[r²SCAN] MgIrZn (space group Imma, #74): quadrupole coupling size (Zn) = 33.2 MHz, highest NQR line (Zn) = 8.91 MHz
[r²SCAN] SrAsP2 (space group C2/m): quadrupole coupling size (As) = 133 MHz, highest NQR line (As) = 66.8 MHz, field gradient Vzz (P) = -11.8 ×10²¹ V/m², field gradient's asymmetry (P) = 0.69
[r2SCAN+rVV10] tetragonal perovskite cesium strontium chloride: quadrupole coupling size (Sr) = 7.49 MHz, highest NQR line (Sr) = 1.25 MHz
[r²SCAN] SrNiGa (space group P4/nmm, #129): quadrupole coupling size (Ni) = 7.86 MHz, highest NQR line (Ni) = 3.93 MHz, field gradient Vzz (Ga) = 3.18 ×10²¹ V/m², field gradient's asymmetry (Ga) = 0.00, quadrupole coupling size (Ga) = 13.2 MHz, highest NQR line (Ga) = 6.58 MHz
[r²SCAN] Ru2HfGa (space group P4/mmm): quadrupole coupling size (Hf) = 344 MHz, highest NQR line (Hf) = 73.7 MHz, field gradient Vzz (Ga) = -3.25 ×10²¹ V/m², field gradient's asymmetry (Ga) = 0.00, quadrupole coupling size (Ga) = 13.4 MHz, highest NQR line (Ga) = 6.71 MHz
[r²SCAN] CaIrZn2 (space group Cmcm, #63): quadrupole coupling size (Zn) = 15.2 MHz, highest NQR line (Zn) = 4.54 MHz
[r2SCAN+U+rVV10] Cr(NH3)4ICl2 (space group C2/m, #12): quadrupole coupling size (N) = 2.36 MHz, highest NQR line (N) = 1.82 MHz, field gradient Vzz (I) = -9.30 ×10²¹ V/m², field gradient's asymmetry (I) = 0.31, quadrupole coupling size (I) = 155 MHz, highest NQR line (I) = 45.6 MHz
[r²SCAN] SrNiPN (space group P4/nmm, #129): quadrupole coupling size (Ni) = 4.16 MHz, highest NQR line (Ni) = 2.08 MHz, field gradient Vzz (P) = -0.63 ×10²¹ V/m², field gradient's asymmetry (P) = 0.00, field gradient Vzz (N) = 2.20 ×10²¹ V/m², field gradient's asymmetry (N) = 0.00
[r²SCAN] cubic perovskite BaOsO3: quadrupole coupling size (O) = 7.46 MHz, highest NQR line (O) = 2.24 MHz
[r2SCAN+rVV10] CsK2Au3Bi2 (space group R-3m): quadrupole coupling size (K) = 2.82 MHz, highest NQR line (K) = 1.41 MHz, field gradient Vzz (Bi) = 15.7 ×10²¹ V/m², field gradient's asymmetry (Bi) = 0.00, quadrupole coupling size (Bi) = 161 MHz, highest NQR line (Bi) = 26.8 MHz
[r²SCAN] PbFCl-type praseodymium oxychloride (space group P4/nmm, #129): quadrupole coupling size (Cl) = 0.695 MHz, highest NQR line (Cl) = 0.348 MHz
[r²SCAN] BaCa3(CO3)4 (space group R32, #155): quadrupole coupling size (Ca) = 1.07 MHz, highest NQR line (Ca) = 0.216 MHz
[r2SCAN+rVV10] BaMnSe3 (space group P2_1/m, #11): quadrupole coupling size (Mn) = 8.42 MHz, highest NQR line (Mn) = 2.51 MHz
[r2SCAN+rVV10] Fr4PoS (space group P4/mmm, #123): quadrupole coupling size (S) = 0.672 MHz, highest NQR line (S) = 0.336 MHz
[r2SCAN+U+rVV10] NaIn2CrCl6 (space group P2_1/c, #14): quadrupole coupling size (In) = 35.6 MHz, highest NQR line (In) = 5.80 MHz, field gradient Vzz (Cr) = 0.31 ×10²¹ V/m², field gradient's asymmetry (Cr) = 0.25, quadrupole coupling size (Cr) = 1.13 MHz, highest NQR line (Cr) = 0.570 MHz
[r2SCAN+rVV10] CuGaZrTe3 (space group P21/m): quadrupole coupling size (Ga) = 9.36 MHz, highest NQR line (Ga) = 4.97 MHz, field gradient Vzz (Zr) = -3.13 ×10²¹ V/m², field gradient's asymmetry (Zr) = 0.03, quadrupole coupling size (Zr) = 13.3 MHz, highest NQR line (Zr) = 4.00 MHz
[r²SCAN] TiNbMoPd (space group P4mm, #99): quadrupole coupling size (Nb) = 30.5 MHz, highest NQR line (Nb) = 5.08 MHz, field gradient Vzz (Mo) = 6.72 ×10²¹ V/m², field gradient's asymmetry (Mo) = 0.00, quadrupole coupling size (Mo) = 3.57 MHz, highest NQR line (Mo) = 1.07 MHz
[r2SCAN+rVV10] BaSrCu2 (space group P-6m2): quadrupole coupling size (Sr) = 4.32 MHz, highest NQR line (Sr) = 0.719 MHz
[r²SCAN] ZrV3S6 (space group P6322): quadrupole coupling size (S) = 2.74 MHz, highest NQR line (S) = 1.51 MHz
[r²SCAN] La2Au4Zn3In (space group P-4m2, #115): quadrupole coupling size (In) = 90.2 MHz, highest NQR line (In) = 15.0 MHz
[r²SCAN] Ca2TiO4 (space group Fddd, #70): quadrupole coupling size (Ti) = 35.6 MHz, highest NQR line (Ti) = 7.06 MHz, field gradient Vzz (O) = 1.86 ×10²¹ V/m², field gradient's asymmetry (O) = 0.74, quadrupole coupling size (O) = 1.15 MHz, highest NQR line (O) = 0.319 MHz
[r²SCAN] Rb2Mg(CO3)2 (space group R-3m, #166): quadrupole coupling size (Mg) = 3.63 MHz, highest NQR line (Mg) = 1.09 MHz, field gradient Vzz (C) = 3.00 ×10²¹ V/m², field gradient's asymmetry (C) = 0.00, field gradient Vzz (O) = -13.4 ×10²¹ V/m², field gradient's asymmetry (O) = 0.95
[r2SCAN+rVV10] Na3GdBr3Cl3 (space group R3, #146): quadrupole coupling size (Br) = 56.8 MHz, highest NQR line (Br) = 31.1 MHz, field gradient Vzz (Cl) = 3.49 ×10²¹ V/m², field gradient's asymmetry (Cl) = 0.92, quadrupole coupling size (Cl) = 6.89 MHz, highest NQR line (Cl) = 3.90 MHz
[r²SCAN] VMnGa2 (space group P4/mmm, #123): quadrupole coupling size (Mn) = 46.5 MHz, highest NQR line (Mn) = 13.9 MHz, field gradient Vzz (Ga) = -6.15 ×10²¹ V/m², field gradient's asymmetry (Ga) = 0.00, quadrupole coupling size (Ga) = 25.4 MHz, highest NQR line (Ga) = 12.7 MHz